Formula; Space group; Case; Theory; Seebeck coefficient α for a doping density of 1e+18/cm³ at 900 K [μV K⁻¹]; Seebeck coefficient α for a doping density of 1e+19/cm³ at 900 K [μV K⁻¹]; Seebeck coefficient α for a doping density of 1e+20/cm³ at 900 K [μV K⁻¹]; Seebeck coefficient α for a doping density of 1e+21/cm³ at 900 K [μV K⁻¹]
tetragonal AgZn2InTe4; I-42m; p-type conduction; HSE06 with spin–orbit coupling; 610; 413; 226; 87
monoclinic Ba2ZnSbN; P2_1/m; n-type conduction; HSE06 with spin–orbit coupling; -348; -495; -304; -121